Crystal & System & Functional & Formation energy ΔE$_f$ of the ionised P impurity at E$_F$ = E$_C$ [eV] \\
\hline
orthorhombic BaGe$_2$ & P$_{Ge}$ & derived from HSE06, and from the study of a defect (r2SCAN, against HSE06's band edges) & 0.86 \\